Computed values

When the initial uptake of tetrakis(tert-butoxo)hafnium after the inhibitor 3-hexyne (100 Pa; a layer with a one-molecule gap in each cell wherever it stays) on bare Cu(111) versus amorphous Si3N4 with 4.3 NH2 and 4.3 NH per nm² (precursor at 10 Pa) is calculated with transition-state theory on optB88-vdW//r2SCAN+rVV10 (no better than guessing on published processes) (remark: r2SCAN+rVV10 missed its lab check on sticking probabilities; first steps on ideal surfaces, not a film's selectivity; one patch of a glass that a learned potential made; the slab has a lower form; this approach missed its lab check on selectivity; uptake on Cu(111) is rough), the log10 uptake rate on Cu(111) minus log10 uptake rate on Si3N4 at 150 °C is -0.5.